DFT results

Crystal & Symmetry & System & Theory & Remark & ΔEf [eV] \\
\hline
LaLuSc₂Se₆ & No. 156 & neutral vacant Sc site (site 2 of 2), 30-atom simulation cell, with respect to the elemental phases & GGA-PBEsol & - & 5.78 \\
MgCd₅Te₆ & No. 3 & neutral Cd antisite on the Te site (next to 4 Cd), 24-atom simulation cell, with respect to the elemental phases & GGA-PBEsol & - & 2.69 \\
Sn₄Ge₃Si₅ & No. 6 & neutral vacant Ge site (site 2 of 3), 24-atom simulation cell, with respect to the elemental phases & HSE06 hybrid DFT & doubtful: it includes the strain energy of another functional's geometry & 2.35 \\
Ti₂Co₄Al₃ & No. 164 & neutral vacant Co site (8-fold site), 36-atom simulation cell, with respect to the elemental phases & HSE06 hybrid DFT & doubtful: it includes the strain energy of another functional's geometry & 2.05 \\
NbW₃S₆Se₂ & No. 156 & neutral vacant Nb site, 48-atom simulation cell, with respect to the elemental phases & rVV10 & - & 5.11 \\
Cs₂NaVI₆ & No. 164 & neutral interstitial Ar, 30-atom simulation cell, with respect to the elemental phases & GGA-PBEsol & - & 0.61 \\
Y₈SbAs₃Te₄ & No. 166 & neutral interstitial H, 32-atom simulation cell, with respect to the elemental phases & r2SCAN+SOC & doubtful: it includes the strain energy of another functional's geometry & 0.04 \\
BaIn₂O₄ & No. 227 & neutral native O interstitial, 28-atom simulation cell, with respect to the elemental phases & MACE-MPA-0 (machine-learned potential) & - & 0.31 \\
In5GaP5As & Pmm2 & neutral In vacancy (site 3 of 5), 24-atom cell, from the pure elements & BLYP & doubtful: it includes the strain energy of another functional's geometry & 3.29 \\
double perovskite Ca₂OsInO₆ & - & neutral Ca antisite on the In site, 40-atom simulation cell, with respect to the elemental phases & SevenNet-l3i5 (machine-learned potential) & not the ground state & -3.27 \\
ordered Sn₀.₅Ge₀.₅ & No. 187 & neutral Sn antisite on the Ge site (site 1 of 3), 36-atom simulation cell, Ge-rich chemical potentials & SevenNet-l3i5 (machine-learned potential) & - & 0.06 \\
K3TeH & Pm-3m & neutral K vacancy, 40-atom cell, from the pure elements & SCAN+rVV10 & doubtful: it includes the strain energy of another functional's geometry & 2.79 \\